First-principles data

formula & space group & method & remark & theoretical minimum vertical gap between the valence and conduction bands [eV] \\
\hline
monoclinic Tm$_{4}$O$_{4}$(BO$_{3}$)Cl & P2$_{1}$/c & HSE & 4f levels left out & 6.53 \\